Compound, Symmetry, System, Theory, VBM depth below vacuum [eV]
Ga3P2As, Imm2, "(010) surface, 5.8 Å film", LDA, 5.2